Computed values

| Crystal | Space group | Theory | Result |
|---|---|---|---|
| orthorhombic Au2BiSb | Pmmn | r2SCAN+rVV10 | volume 24.2 Å³/atom |
| monoclinic Cl11NRe2S2 | C2/c | r2SCAN+rVV10 | calculated band gap 1.14 eV |
| monoclinic N6Sc3TiZr2 | C2/m | r2SCAN | electrons per atom (filled shells, N 2p) 4.2; band centre from the Fermi level (filled shells, N 2p) -4.66 eV |
| RhB | Pnma | r2SCAN | permittivity at 633 nm (ε1) 9.5; permittivity at 633 nm (ε2) 34 |
| Y4AsS3 | Pm-3m | r2SCAN | elastic constant (C11) 228 GPa; elastic constant (C12) 27.8 GPa; elastic constant (C44) 36.8 GPa |
| tetragonal La4Mg5Sc | P4/mmm | r2SCAN | volume 29.8 Å³/atom |
| tetragonal ordered Hf0.5Zr2.5Si2 | P4/m | r2SCAN | states at Fermi level with spin-orbit coupling 0.73 per eV per atom; cohesive energy with spin-orbit coupling 6.18 eV/atom |
| monoclinic H4N2TeZn | P2_1 | r2SCAN+rVV10 | calculated least direct gap 2.82 eV; calculated band gap with spin-orbit coupling 2.75 eV |
| tetragonal In8IrYb2 | P4/mmm | r2SCAN | formation energy -0.47 eV/atom |
| orthorhombic As2CdNa2Sr | Pmc2_1 | r2SCAN+rVV10 | formation energy -0.83 eV/atom |
| cubic Fe2GaRu | F-43m | r2SCAN | permittivity at 633 nm (ε1) 7.2; permittivity at 633 nm (ε2) 34 |
| orthorhombic MgO6PdRh2 | Cmmm | r2SCAN | magnetisation 0.18 T; spin polarisation at Fermi level -77 % |
| rhombohedral Sc8SeSi3Te4 | R-3m | r2SCAN | calculated band gap 0.00 eV |
| tetragonal GaIn2Mg5 | I4/mmm | r2SCAN | volume 21.5 Å³/atom |
| trigonal BaO8V2Zr | P-3m1 | r2SCAN | r2SCAN gap without the coupling 3.44 eV |
| hexagonal ScSe | P6_3/mmc | r2SCAN | absorption of a small sphere in water (400 to 700 nm) 37 μm²/μm³; absorption of a small sphere in water (700 to 1350 nm) 7.2 μm²/μm³ |